TaC (F-43m) | DFT (LDA) (remark: doubtful) | ΔHf: -0.03 eV per atom; vs experiment: TaC (cubic, Fm-3m): formation enthalpy = -143.1 kJ/mol (298 K)
cubic CoAl₃ (Pm3̄m) | DFT-PBEsol | ΔHf: -0.22 eV per atom; vs experiment: CoAl3 (phase not stated): formation enthalpy = -36.4 kcal/mol (298 K)
tetragonal GeSiO₄ (I4₁md) | DFT (r2SCAN) | ΔHf: -2.36 eV per atom
rhombohedral Bi₃SbI₁₂ (R3) | PBE+D3(BJ) | ΔHf: -0.77 eV per atom
monoclinic ZrO2 (P21/c) | DFT-PBEsol | ΔHf: -3.55 eV per atom; vs experiment: formation enthalpy = -258.2 kcal/mol, or -3.732 eV/atom (baddeleyite)
tetragonal ZrHfO₄ (I4₁/a) | vdW-DF-C09 (remark: doubtful: it includes the strain energy of another functional's geometry) | ΔHf: -3.75 eV per atom
monoclinic Mg₂GeSiN₄ (Pc) | DFT-PBEsol (remark: doubtful: it includes the strain energy of another functional's geometry) | ΔHf: -1.01 eV per atom
monoclinic PdPtGeSi (P2₁/m) | DFT-PBEsol | ΔHf: -0.60 eV per atom